Simulation summary

## MnFe5Sn2Ge2 in Cm, +2% uniaxial strain along [100]
GGA-PBE results
magnetization M: 1.11 μB per atom

## Mg2Mn2B in Cmcm
GGA-PBE results
magnetization M: 0.82 μB per atom

## 1T-vanadium disulfide, on the lattice of CrS2
LDA results
magnetization M: 0.24 μB per atom

## LiMnAu2 in Fm-3m, at 2 GPa
GGA-PBE results
magnetization M: 1.04 μB per atom

## Cs2NaCrF6 in Fm-3m
GGA-PBE results
magnetization M: 0.30 μB per atom

## CuMnO2 in P-1
GGA-PBEsol results
magnetization M: 0.00 μB per atom

## Sr3IrCrO6 in R-3c
PBE+U results
magnetization M: 0.00 μB per atom

## V4Bi2O9 in Pbam
r²SCAN results
magnetization M: 0.53 μB per atom

## Sb2RuCoO6 in P4mm, at 1 GPa
r²SCAN results
magnetization M: 0.35 μB per atom

## CoMn2ReO6 in P-1
r²SCAN results
magnetization M: 0.20 μB per atom

## γ′-Fe4C
LDA results
magnetization M: 1.56 μB per atom

## VAlO3 in R32, +1% uniaxial strain along [11-20]
GGA-PBEsol results
magnetization M: 0.40 μB per atom